formula  symmetry  case  method  remark  result
orthorhombic niobium pentoxide(010)  #59  t_film = 19.3 Å  LAK  doubtful: it includes the strain energy of another functional's geometry  E_surf 0.66 J/m^2
orthorhombic Si2GeO6  #21  -  PBEsol  doubtful: the cell and its end members may not have kept one structure  E_mix (ref. SiO2 and GeO2, both P6222) 3.324 meV/atom